Calculated properties

According to ωB97X-D3(BJ), gaseous BaH2⁻ (doublet, anion of: barium dihydride) has a zero-point energy E_ZP of 0.140 eV.